Simulation summary

Ba2HgZnO4 [#123], biaxially strained by +1% in the (001) plane
functional: MACE-MPA-0 (machine-learned potential)
energy relative to the unstrained cell: 1.560 meV/atom
mean in-plane stress, positive in tension: 1.264 GPa